According to r²SCAN+rVV10, perovskite CaTiO<sub>3</sub> with 2 substitutional Bi_Ca and 1 V_Ca in 8 formula units (most stable configuration found, stress-free, Pm symmetry) (remark: not checked against measurements) has an average bond length at the Bi sites of 2.467 Å, a shortest nearest-neighbour bond length at Bi sites of 2.336 Å, an effective number of nearest neighbors around Bi of 8, a largest Bi displacement magnitude u<sub>max</sub> from ideal positions of 0.33 Å, an average bond length at the Ca sites of 2.471 Å and a shortest nearest-neighbour bond length at Ca sites of 2.303 Å.